Computed values

Crystal, Space group, System, Method, Result
Ba2CoSi2O7, P-421m, spins alternating (100) planes, PBE, calculated smallest direct gap 1.031 eV
Ga2Al5As7, C2, "+3% biaxial strain in the (100) plane, other dimensions held", PBEsol, electron effective mass 0.07 m_e
YSc4AlN6, Cm, -, r2SCAN, hole mass (harmonic mean over directions) 0.372 m_e
Bi3TeSe2, P-3m1, +3% biaxial strain in the (0001) plane, PBE+D3(BJ), "energy relative to the unstrained cell 11.30 meV/atom; mean in-plane stress, positive in tension 1.998 GPa"
ScPb2TaO6, Amm2, +3.6% biaxial strain in the (010) plane, HSE06, calculated band gap 4.0 eV
ordered ReS1.25Se0.75, P3m1, -, PBE+D3(BJ), density of states within about 0.4 eV of the Fermi level 0.714 states/eV per atom
TaRhRu2, P4/mmm, -, WC, density of states within about 0.2 eV of the Fermi level 0.957 states/eV per atom; mean Fermi velocity 4.693 10⁵ m/s
Ga3ScO6, Cm, -2.4% biaxial strain in the (001) plane, GFN1-xTB (tight binding), volume 10 Å³/atom